Computed values

We ran r²SCAN (CP2K, relaxed, arrangements: 3, test path: True) on Sb migrating via a 119° Si⁴⁺-O-Si⁴⁺ linkage (across linkage 1) in model A of the amorphous SiO₂ network and found that its migration barrier is 0.21 eV.
We ran HSE06 (VASP, on relaxed structures, cutoff ev: 650, fock grid: Normal, force limit: 0.02) on the oxygen atom migrating via Si⁴⁺–O–Si⁴⁺ in the amorphous SiO₂ network (structural model A, across 1, Si–O–Si bridging angle of 119°) and found that its migration barrier is 1.33 eV.
When the S hop along Si2+–O–Si4+ (Si(110)/SiO₂ interface, model A, crossing 27, θ(Si–O–Si) = 149°) is calculated with r²SCAN (CP2K, on a learned potential's structure), the migration barrier is 1.39 eV.
We ran r²SCAN (VASP, on a learned potential's structure, mesh: 2) on P hopping along Si¹⁺-O-Si²⁺ at a rough Si(001)/SiO2 interface (across 19: Si-O-Si 146°) and found that its migration barrier is 0.51 eV.
When O hopping along NH(for O)-Ge(for Si⁴⁺)-CH2(for O) in amorphous SiO2, model B (around 1: Si-O-Si 117° and 130°) at -2.1% strain is calculated with r²SCAN (VASP, relaxed, arrangements: 3, force limit: 0.015, test path: True), the migration barrier is 2.42 eV.
When Si hopping along Si¹⁺-O-Si⁴⁺ at a Si(110)/SiO2 interface, model A (across 28: Si-O-Si 150°) is calculated with PET-MAD (a learned potential), the migration barrier is 2.15 eV.
We ran r²SCAN (VASP, relaxed, arrangements: 3, test path: True) on the B atom jumping along Si(0)–Si(III)–O in Si(110)/SiO₂ interface model A (entry 34, Si–Si = 2.42 Å, Si–O–Si = 143°) at strain ε = -1.2% and found that its migration barrier is 1.85 eV.
When the sodium diffusion step along an O-Si⁴⁺-O unit in the amorphous SiO₂ network (structure B, around site 40, 129° and 131° Si-O-Si bridges) is calculated with DFT-HSE06, the migration barrier is 1.71 eV.